Computed values

Within r2SCAN+rVV10, the etch step (*O)(*Si)(*SiH)SiF + HF(g) → (*Si)(*SiH)SiF2···*OH (HF adding across the Si-O back bond; O inserted in one of its back bonds) on Si(100)-(2×1), with one H on each dimer atom (1.18 nm² cell) (remark: not checked against measurements) is found to have an adsorption energy before reaction (negative if bound) of -0.41 eV, a reaction energy (from the separated reactants to the product) of 0.35 eV and a reaction energy (from the separated reactants to the product, at the best site found) of 0.10 eV.